Computed values

crystal; system; method; remark; result
SiHBr3(ads) → SiBr3(ads) + H(ads) on hexagonal MoSi2(10-11) (Si termination); -; RPBE//rev-vdW-DF2; DFT didn't follow the whole path; TS energy vs. gas-phase reactant 0.82 eV
alpha-cristobalite SiO2(101) with 4.9 surface hydroxyls per nm² present as single silanols; reaction O-H* + MoCl5 → O-MoCl4* + HCl, 1.63 nm² cell; r2SCAN+rVV10; "this method missed its lab check on barriers; a higher saddle may lie on the way; includes a surface proton's move"; barrier height measured from the adsorbed state 0.06 eV
pair of neutral P and Sc atoms in vacuum; lowest electronic state found, head-on collision, by centre-of-mass energy; scalar-relativistic r2SCAN; not checked against measurements; "r_min(E = 1 eV) 1.685 Å; r_min(E = 3 eV) 1.610 Å; r_min(E = 10 eV) 1.428 Å; r_min(E = 30 eV) 1.196 Å; r_min(E = 100 eV) 0.938 Å; r_min(E = 300 eV) 0.687 Å"
a-InGaZnO4 (cooling rate 3 K/ps); "O atom (of a hydroxyl; neighbours In at 2.12 Å (which has 6 O), In at 2.14 Å (6 O); H at 0.980 Å; 0.98 Å from the defect) at interstitial H (charge +1; as a hydroxyl; nearest metals Ga at 2.5 Å, Ga at 2.5 Å, In at 2.7 Å, In at 2.7 Å and In at 3.0 Å), 1 eV broadening, energy scale calibrated to ZnO's measured peak"; r2SCAN with a full core hole; "such values missed their lab check; a learned potential made the glass"; "oxygen K-edge XAS onset (0.25 Mb cross-section threshold) 533.59 eV; center of gravity of the O K-edge absorption from 528 to 548 eV 539.40 eV; O K-edge XANES peak energy (peak 1 of 2) 535.4 eV; energy of the 2nd of 2 peaks in the O K-edge XANES 538.3 eV"
bare cubic TaN(100), distorted; "Si atom (in C6H15NSi; bonded to H and N, and to N and 3 Ta of the surface) of reacted SiH3(NiPr2) (split into C6H16NSi (on N and Ta) and H (on Ta)), coverage 0.65 per nm²"; PBEsol ΔSCF on r2SCAN+rVV10 geometries; "not checked against measurements; the thin slab distorts; the surface is metastable, as it has a lower form; the slab is probably too thin, so it may be 0.4 eV off; other products may be lower"; Si 2p3/2 binding energy shift relative to Si bonded to 3 H and N in gas-phase SiH3(NiPr2), with the work function of the adsorbate-free surface added -2.31 eV
non-crystalline Mo80N20; melt-quenched, atoms at rest; PBEsol + Kubo-Greenwood; "the same calculation in r2SCAN missed its lab check on glasses; a learned potential made the glass"; electrical resistivity in the T → 0 limit 120 micro-ohm cm
β-Si3N4(0001) with 6.0 NH2 and 6.0 NH per nm²; "etch step (*N)2SiF2 + MeOH(g) → (*N)SiF2(OCH3) + *NH (MeOH breaking the Si-N back bond; once the site has reacted with 1 HF; the site also has a dative bond to *NH2), 1.50 nm² cell"; r2SCAN+rVV10; other bonds change too; zero-point energy correction to the reaction energy relative to the separated reactants 0.04 eV
amorphous indium gallium zinc oxide with an atomic ratio of In:Ga:Zn = 2:1:1; "In atom (bonded to 5 O; 3.55 Å from the defect) at interstitial H (charge -1; as a hydroxyl; nearest metals Ga at 2.5 Å, Ga at 2.6 Å, In at 2.8 Å, Ga at 3.1 Å and Ga at 3.1 Å)"; HSE06 on r2SCAN geometries; "such values missed their lab check, which had only other elements; a learned potential made the glass; it may ionize in a larger cell; metals trap two of the electrons, and in HSE06 such forms are almost never as stable as charge +1; includes a lasting rearrangement of the glass; the sign means little, as η is near 1"; ¹¹⁵In nuclear quadrupole coupling constant (C_Q) -327 MHz